Computed values

compound	functional	work of separation (WoS) [J m-2]	minimum distance across the interface d_min [Å]	dipole-induced potential shift at the interface [eV]
I-42d MgSiAs2(101) on C2/m Ga2O3(100), fit 2	r2SCAN+rVV10	0.617	2.00	0.522